DFT-PBEsol gives the (0 1 0) surface plane of Sb1 Sc3 Se2 [C2/c, monoclinic] (11.7-Å-thick slab) a calculated band-gap energy of 0.00 eV.
r²SCAN+rVV10 predicts that a Se atom occupying a S lattice site (SeS) in ordered Cd₀.₈Hg₀.₂S₀.₂Te₀.₈ [R3m, rhombohedral] (1 out of 4) has a substitution energy of 0.02 eV.
HLE17 predicts that a neutral Al vacancy in AlSnS2 [R-3m] (28-atom cell) (remark: doubtful: the average over energy may be far from the value at the Fermi level itself, and can even change the other way) has a N(E) within ~0.4 eV of E_F of 0.056 states/eV per atom.
DFT-PBEsol predicts that a neutral Al vacancy in TaCoAl2 [P4/mmm] (32-atom cell) has a N(E) within ~0.4 eV of E_F of 0.479 states/eV per atom.
DFT-r2SCAN gives a Sn atom occupying a Sb lattice site (SnSb) in ordered In₀.₅Ga₀.₅As₀.₇₅Sb₀.₂₅ [Fmm2, orthorhombic] (1 out of 4) a unit cell dimension a of 8.389 Å, a unit-cell edge length b of 8.500 Å, a length of lattice vector c of 12.14 Å, a mean dopant-site bond length (CN = 4) of 2.682 Å and a ΔV_atom/V_atom of 0.053 %.
DFT-r2SCAN predicts that the (0 1 0) surface plane of ordered Mg₀.₂₅Cd₀.₂₅Zn₀.₅Se [Cm, monoclinic] (6.2-Å-thick slab) has a γ_surf of 0.45 J/m2.
DFT-r2SCAN predicts that a Cl atom occupying a Te lattice site (ClTe) in Pd5 Sc1 Te1 [P4/mmm, tetragonal] (1 out of 4) has a N(E) within ~0.4 eV of E_F of 0.372 states/eV per atom.
HSE03 gives the (112̄0) surface plane of Hf1 N4 Nb1 Zr2 [R3m, rhombohedral] (4.8-Å-thick slab) a workfunction of 3.26 eV.
DFT-r2SCAN gives Hg1 Ir2 Mo1 [P4/mmm, tetragonal] an incompressibility of 226 GPa.
PBEsol+SOC predicts that the (110) surface of L10 CoNi [P4/mmm] (5.1 Å film) has a workfunction of 4.91 eV.
PBEsol+DMFT gives Ga1 S8 Ti2 V2 [Imm2, orthorhombic] a maximum dynamically screened moment of a d shell in the paramagnetic state of 0.918 μB and a largest instantaneous d-shell magnetic moment of 1.980 μB.
DFT-r2SCAN gives a P atom occupying an O lattice site (PO) (next to 3 Hf and 3 Zr) in ordered Hf₀.₇₅Zr₂.₂₅O [R32, rhombohedral] (1 out of 8) a N(E) within ~0.4 eV of E_F of 0.550 states/eV per atom.
DFT-PBEsol predicts that Ba2 In1 Pd4 Sn3 [C222, orthorhombic] has a length of lattice vector c of 10.67 Å.
DFT-PBEsol predicts that a Ga atom occupying a Si lattice site (GaSi) (site 5 of 5) in ordered Ge₂.₅Si₂.₅C [P1, triclinic] (1 out of 10) has a N(E) within ~0.4 eV of E_F of 0.148 states/eV per atom.
LAK gives a Ga atom occupying a Si lattice site (GaSi) in Co1 Ge2 Si2 W1 [P4/mmm, tetragonal] (25% Ga doping) a N(E) within ~0.4 eV of E_F of 0.214 states/eV per atom.
MN12-SX gives a neutral Al-on-Ga antisite (site 1 of 2) in GaAl2P3 [P3m1] (48-atom cell) a calculated widest gap in the density of states around E_F of 2.288 eV and a calculated energy gap between occupied and unoccupied states of 2.288 eV.
v2-sregTM gives a neutral La vacancy (VLa) in Ba1 La1 Te2 [P4/mmm, tetragonal] (calculated in a cell of 32 atoms) (remark: doubtful) a N(E) within ~0.4 eV of E_F of 0.368 states/eV per atom.
SG4 gives a neutral Hf vacancy (VHf) (next to 6 Hf, 1 Sc and 5 Zr) in Hf4 Sc3 Zr4 [P1̄, triclinic] (calculated in a cell of 44 atoms) a N(E) within ~0.4 eV of E_F of 1.396 states/eV per atom.
DFT-HSE06 gives the (1 0 0) surface plane of Al2 Zr3 [P4₂/mnm, tetragonal] (15.2-Å-thick slab) a N(E) within ~0.2 eV of E_F of 0.840 states/eV per atom.
r²SCAN+rVV10 predicts that Co1 In2 Sc3 [P4/mmm, tetragonal] has a V/N of 19.9 Å^3/atom.
DFT-HSE06 gives F6 Na1 Rb2 Rh1 [Fm3̄m, cubic] a calculated minimum direct energy gap of 4.522 eV.
DFT-PBEsol gives the (1 0 0) surface plane of Mn1 Se4 Si1 Tl2 [I4̄2m, tetragonal] (7.9-Å-thick slab) (remark: not the ground state) an ionization potential of 5.19 eV.
vdW-DF3-opt1 gives an As atom occupying a Ge lattice site (AsGe) (4-fold site) in Ca2 Cu1 Ge3 Zn4 [C222, orthorhombic] (1 out of 9) a N(E) within ~0.4 eV of E_F of 0.263 states/eV per atom.
DFT-HSE06 gives the (101̄1) surface plane of Ni8 Ta5 [R3̄m, rhombohedral] (8.1-Å-thick slab) (remark: doubtful: it includes the strain energy of another functional's geometry) a γ_surf of 2.63 J/m2.